DFT results

Formula	Case	Method	Remark	Log10 of an upper bound on the rate constant in s⁻¹ (300 °C, in 100 Pa of N2)
gas-phase reaction CH2CHCHCHCCH → CH2CHCHCCCH + H	-	a collision-limit estimate on ωB97M(2)//PBE0-D3(BJ) with Lindemann falloff	not checked against measurements	-22.1
gas-phase reaction Al(N(CH3)2)2Cp → Al(N(CH3)2)(CH3N)Cp + CH3	-	a collision-limit estimate on ωB97M(2)//PBE0-D3(BJ) with Lindemann falloff	not checked against measurements	-12.6
the gas-phase reaction Al(C2H5)2(dmap) → Al(C2H5)(dmap) + C2H5	dmap: 1-dimethylamino-2-propoxide	a collision-limit estimate on ωB97M-V//PBE0-D3(BJ) with Lindemann falloff	not checked against measurements	-11.8
gas-phase reaction Al(EtCp)I2 → Al(EtCp)I + I	-	a collision-limit estimate on r2SCAN-D4//PBE0-D3(BJ) with Lindemann falloff	not checked against measurements	-10.4
gas-phase reaction WOF → WO + F	-	a collision-limit estimate on PBE0-D3(BJ) with Lindemann falloff	not checked against measurements; spin-orbit coupling is treated only roughly; a ground state's spin is unsure	-42.9
gas-phase reaction Al(MeCp)Cl2 → Al(MeCp)Cl + Cl	-	a collision-limit estimate on ωB97M(2)//PBE0-D3(BJ) with Lindemann falloff	not checked against measurements	-26.1
gas-phase reaction WOCl2 → WOCl + Cl	-	a collision-limit estimate on ωB97M-V//PBE0-D3(BJ) with Lindemann falloff	not checked against measurements; a ground state's spin is unsure	-27.3
gas-phase reaction H2 → 2 H	-	a collision-limit estimate on CCSD(T)//PBE0-D3(BJ) with Lindemann falloff	not checked against measurements	-31.9